Computed values

Q: What does HSE06 on r²SCAN geometries give for platinum replacing germanium at the Shockley partial of 90° character in Ge (No. 227) (Burgers vector 1/6⟨112⟩, line along ⟨110⟩, glide plane (111), core structure: glide set, with the single-period reconstruction, one defect per 16.1 Å of line) (remark: not checked against measurements; an electronic state is unsure)?
A: The lowest-formation-energy charge state in the dislocation core, E_F at midgap is 0.00 e, the thermodynamically stable defect charge state in bulk, midgap Fermi level is 0.00 e, the ε(0/-1) − E_VBM,bulk at the core is 0.43 eV, the charge transition level ε(+1/0) in the bulk, relative to the VBM is 0.08 eV, the charge transition level ε(0/-1) in the bulk, relative to the VBM is 0.47 eV and the charge transition level ε(-1/-2) in the bulk, relative to the VBM is 0.67 eV.

Q: What does HSE06 on r²SCAN geometries give for selenium on the arsenic sublattice at the As-core 30° Shockley partial dislocation in GaAs (No. 216) (Burgers vector 1/6⟨112⟩, line along ⟨110⟩, glide plane (111), core structure: glide set, with its core atoms paired along the line, one defect per 16.0 Å of line) (remark: not checked against measurements)?
A: The lowest-formation-energy charge state in the dislocation core, E_F at midgap is -1 e and the thermodynamically stable defect charge state in bulk, midgap Fermi level is 1 e.